Calculated properties

## CoAl2 (No. 225)
SCAN results
D(E) averaged from about 0.2 eV below to about 0.2 eV above E_F: 0.590 states/eV per atom
⟨v_F⟩: 5.967 10⁵ m/s

## Zr3CuP (No. 63)
HSE06 hybrid DFT results
D(E) averaged from about 0.2 eV below to about 0.2 eV above E_F: 0.611 states/eV per atom

## WSiC2 (R3m), +1.6% uniaxial strain along [1-100], other dimensions held
GGA-PBEsol results
D(E) averaged from about 0.2 eV below to about 0.2 eV above E_F: 0.408 states/eV per atom
⟨v_F⟩: 3.424 10⁵ m/s
energy difference ΔE with respect to the unstrained lattice: 3.682 meV/atom
longitudinal stress in uniaxial tension (+) or compression (−): 6.511 GPa

## TiFe2Al (No. 123), -1.5% (100) biaxial strain
GGA-PBEsol results
D(E) averaged from about 0.2 eV below to about 0.2 eV above E_F: 1.108 states/eV per atom
⟨v_F⟩: 1.996 10⁵ m/s
spin polarization near the Fermi level: -46.47 %
largest single-site spin moment (m_max): 0.340 Bohr magnetons
energy difference ΔE with respect to the unstrained lattice: 6.232 meV/atom
avg. in-plane stress (+ = tension): -5.713 GPa

## Ti4W5 (P-3m1)
r2SCAN meta-GGA results
D(E) averaged from about 0.2 eV below to about 0.2 eV above E_F: 1.177 states/eV per atom

## PbSe2 (Fm-3m)
WC results
D(E) averaged from about 0.2 eV below to about 0.2 eV above E_F: 1.360 states/eV per atom
⟨v_F⟩: 3.765 10⁵ m/s

## PtCu3 (No. 129), +2.4% (001) biaxial strain
GGA-PBEsol results
D(E) averaged from about 0.2 eV below to about 0.2 eV above E_F: 0.504 states/eV per atom
avg. in-plane stress (+ = tension): 1.579 GPa

## Hg4SiGe3 (No. 160)
r2SCAN meta-GGA results
D(E) averaged from about 0.2 eV below to about 0.2 eV above E_F: 0.423 states/eV per atom

## ZrPtSe3Te (Cm), at 0.5 GPa
DFT-LDA results
D(E) averaged from about 0.2 eV below to about 0.2 eV above E_F: 0.253 states/eV per atom

## AgZnBi (C2/m), +2.4% biaxial strain in the (010) plane, other dimensions held
DFT-LDA results
D(E) averaged from about 0.2 eV below to about 0.2 eV above E_F: 0.273 states/eV per atom

## Mo3Hg (No. 223)
HISS results
D(E) averaged from about 0.2 eV below to about 0.2 eV above E_F: 0.338 states/eV per atom

## dihafnium nitride (No. 141), constrained to the Ti2N lattice
vdW-DF-cx results
D(E) averaged from about 0.2 eV below to about 0.2 eV above E_F: 0.384 states/eV per atom

## Ba2AgAu4Sb3 (No. 115)
optB88-vdW results
D(E) averaged from about 0.2 eV below to about 0.2 eV above E_F: 0.289 states/eV per atom

## NiAgCu2 (P2/m)
WC results
D(E) averaged from about 0.2 eV below to about 0.2 eV above E_F: 0.518 states/eV per atom
⟨v_F⟩: 5.028 10⁵ m/s

## Y2Hf2Ni3 (No. 166), constrained to the Y2Hf2Ir3 lattice
TM results
D(E) averaged from about 0.2 eV below to about 0.2 eV above E_F: 0.745 states/eV per atom

## Fe2AgGa3 (P4/mmm)
GGA-PBEsol results
D(E) averaged from about 0.2 eV below to about 0.2 eV above E_F: 0.805 states/eV per atom
spin polarization near the Fermi level: -57.21 %
polycrystalline shear modulus in the Voigt-Reuss-Hill approximation: 53.36 GPa
polycrystalline Young's modulus (Hill): 142.7 GPa
C11: 236.4 GPa
C12: 111.3 GPa